| crystal | symmetry | system | method | remark | result |
|---|---|---|---|---|---|
| Ba2BiTaO6 | No. 123 | keeping the Sr2BiTaO6 lattice | AM05 | doubtful | average DOS within approximately ±0.2 eV of the Fermi level 0.108 states/eV per atom |
| HfZr2Nb2N5 | R3m | -1.6% biaxial strain in the (0001) plane | r²SCAN | - | average DOS within approximately ±0.2 eV of the Fermi level 0.322 states/eV per atom; mean in-plane stress (negative in compression) -7.534 GPa |